DFT results

crystal & space group & case & theory & remark & result \\
\hline
ordered HfSe1.5Te0.5 & Pm, monoclinic & Bi on the Se site (BiSe) (site 2 of 3), substitution level 1/12 & HSE06+D3(BJ) & doubtful: it includes the strain energy of another functional's geometry & ΔE_sub 3.01 eV \\
Hg3P2Cl2 & P-1 & - & HSE06+D3 & - & calculated E_gap 1.70 eV \\